Simulation summary

Within ωB97M-V//ωB97X-D3(BJ), gaseous MoClI⁺ (cation of: chloroiodomolybdenum) is found to have a ground-state spin multiplicity of 4.

HfO2:Al,Ce (P21/c monoclinic), Al on 6.25% and Ce on 3.12% of cation sites, compensating vacancies on 1.56% of O sites (unstressed, disorder represented by a single Hf29Al2CeO63 quasirandom cell) was studied in DFT-LDA (remark: not checked against measurements), where its shortest edge of the pseudocubic cell equals 5.052 Å, its middle edge of the pseudocubic cell equals 5.117 Å and its longest edge of the pseudocubic cell equals 5.206 Å.

the gas-phase reaction BMe3(NHMe2) → BMe3 + HNMe2 was studied in a collision-limit estimate on PBE0-D3(BJ) (remark: not checked against measurements), where its log10 of an upper bound on the high-pressure rate constant in s⁻¹ (200 °C) equals 11.4 and its log10 of an upper bound on the high-pressure rate constant in s⁻¹ (300 °C) equals 12.8.

Within harmonic transition-state theory on r2SCAN+rVV10//rev-vdW-DF2, CF3C(O)O* dissociation into CF3* and CO2* on Ir(211) (remark: the same calculation in rev-vdW-DF2 missed its lab check on barriers) is found to have a log10 of the forward rate constant in s⁻¹ (200 °C) of -9.1, a log10 of the forward rate constant in s⁻¹ (300 °C) of -5.2, a log10 of the forward rate constant in s⁻¹ (400 °C) of -2.4 and a log10 of the backward rate constant in s⁻¹ (300 °C, per site at unit coverages) of -7.5.

Within HSE06+D3(BJ)//r2SCAN+rVV10, a supported In_2 cluster on bare AlN(10-10) (best structure from the search, no reaction with the substrate) (remark: the same calculation in r2SCAN+rVV10 missed its lab check; the program warned about an electronic state) is found to have a binding energy per atom against isolated adatoms (positive if bound) of 0.10 eV and an energy to detach one atom as an isolated adatom of 0.20 eV.

the reaction AlH(N(CH3)2)2* → Al(N(CH3)2)2* + H* on Al/Rh-terminated RhAl(110) was studied in r2SCAN+rVV10//rev-vdW-DF2 (remark: this method puts whole depositions too far uphill), where its reaction energy (each species adsorbed separately) equals 0.12 eV.

Within PBEsol ΔSCF on r2SCAN+rVV10 geometries, a Cl atom (bonded to Ti, and to Ru of the surface; one of 2 alike) of intact adsorbed TiCl4 on O(2×2)/Ru(0001) surface with hcp-site O at 1/4 ML coverage (surface coverage 0.99 nm⁻²) (remark: not checked against measurements; partly dissociated, with a bond stretched by over 18%; at best metastable, as a reacted form is lower; a bond of the surface opens) is found to have a core-level Cl 2p3/2 binding-energy shift (relative to Cl bonded to Ti in gaseous TiCl4, after adding the adsorbate-free surface's work function) of -2.42 eV.

A Ga atom (bonded to 4 O at 1.83 to 1.89 Å) in amorphous Ga-Zn mixed oxide with a molar Ga-to-Zn ratio of 2:1 (defect-free quenched configuration #2) was studied in r2SCAN with semicore states (remark: such values missed their lab check; a learned potential made the glass), where its quadrupole coupling C_Q of ⁷¹Ga equals -14.5 MHz.

t-phase Hf0.5Zr0.5O2 (space group P42/nmc) with 6.25 cation% Ce (Hf15Zr15Ce2O64 SQS supercell, one configuration, matched to the polar phase's (001) plane at -3% biaxial strain, own lowest-energy orientation) was studied in r2SCAN+rVV10, where its volume per cation site equals 33.01 Å³ and its mean in-plane stress (positive if tensile) equals -8.9 GPa.

An In atom (with a share of the trapped electrons; neighbours O at 2.07, 2.13 and 2.21 Å; nearest metal In at 2.84 Å; 1.78 Å from the defect) at an O vacancy holding one H (charge -1; as H on metal; the missing O was bonded to 2 In and 1 Zn; nearest metals In at 1.6 Å, In at 1.8 Å, Zn at 2.2 Å, Zn at 2.6 Å and In at 3.4 Å) in amorphous InGaZnO4 of low density (5.24 g/cm³) was studied in HSE06 on r2SCAN geometries (remark: such values missed their lab check, which had only other elements; a learned potential made the glass; metals trap two of the electrons, and in HSE06 such forms are almost never as stable as charge +1), where its quadrupole coupling C_Q of ¹¹⁵In equals 214 MHz and its field-gradient asymmetry η equals 0.78.

substitutional W at the Ti site 1.3 Å below the Al-terminated γ-TiAl(110) surface (4-atom cell indexing) was studied in RPBE on rescaled rev-vdW-DF2 geometries (remark: the same calculation in rev-vdW-DF2 missed its lab check on pure metals), where its substitution energy (W taken from solid W, Ti returned to solid Ti) equals 0.68 eV and its segregation energy (from the like site 4.2 Å deep, negative if this site is favored) equals 0.02 eV.

the gas-phase dissociation AlBr⁻ → Al + Br⁻ was studied in ωB97M-V//ωB97X-D3(BJ) (remark: not checked against measurements), where its dissociation energy at 0 K equals 1.44 eV.

Within r2SCAN meta-GGA, the S-F pair (S_O–F_O) in quartz (SiO2) (#154) (charge -1, atom: Si with 2 O at 1.66 to 1.67 Å, 1 F at 1.68 Å, 1 S at 2.30 Å and 1 Si at 2.39 Å, 1.1 Å from the defect) is found to have a Bader charge of Si (ground state) of 2.62 e and a change in the Bader charge of Si (from the perfect crystal) of -0.61 e.

gaseous Zn(OH) (name: hydroxozinc) was studied in ωB97M-V//ωB97X-D3(BJ), where its Zn 4s share of the orbital emptied by vertical ionization equals 68 %, its O 2p share of the orbital emptied by vertical ionization equals 18 %, its share of the orbital emptied by vertical ionization that lies outside the free atoms' occupied shells equals 11 % and its root-mean-square radius of the orbital emptied by vertical ionization equals 1.7 Å.

The reaction N (adatom) + Si (top layer) → N (top layer) + Si (adatom) (an adatom's exchange into the top layer) on clean Si(001)-2×1 with +3.0% in-plane biaxial strain (2.51 nm² surface cell) was studied in transition-state theory on RPBE//r2SCAN+rVV10 (remark: not checked against measurements; a bare dimer is flat rather than buckled in some state; its electronic state is in doubt; on this stretched face a flat dimer may be lower), where its log10 of the rate constant of crossing the barrier in s⁻¹ (400 °C) equals 4.9, its log10 of the rate constant of crossing the barrier in s⁻¹ (600 °C) equals 6.7, its log10 of the rate constant of crossing the barrier in s⁻¹ (800 °C) equals 7.9 and its log10 of the rate constant of crossing the barrier in s⁻¹ (1000 °C) equals 8.7.

a neutral Na atom interacting with a neutral Ca atom in vacuum (lowest state found, V(r)/(Z_1Z_2e²/4πε_0r)) was studied in scalar-relativistic r2SCAN (remark: not checked against measurements), where its screening function (0.9 Å apart) equals 0.0249, its screening function (1 Å apart) equals 0.0196, its screening function (1.1 Å apart) equals 0.0152, its screening function (1.2 Å apart) equals 0.0116, its screening function (1.3 Å apart) equals 0.00875 and its screening function (1.4 Å apart) equals 0.00664.